Computed values

NiRh2O6 (space group P42/mnm, No. 136) | r2SCAN+U | ρ_calc 6.59 g/cm³ | N(EF) 0.47 per eV per atom
WRe2B (space group Pnma, No. 62) | GGA-PBE | ρ_calc 18.33 g/cm³ | signed distance to the hull of all other phases (positive above) -21 meV per atom | cohesion energy 7.81 eV per atom | N(EF) 0.50 per eV per atom
Cu4Ni3O7 (space group P1) | r²SCAN | ρ_calc 6.75 g/cm³ | signed distance to the hull of all other phases (positive above) 42 meV per atom | cohesion energy 4.43 eV per atom
NaCoH3 (space group Pm-3m, No. 221) | GGA-PBE | ρ_calc 3.70 g/cm³ | cohesion energy 2.65 eV per atom | N(EF) 0.26 per eV per atom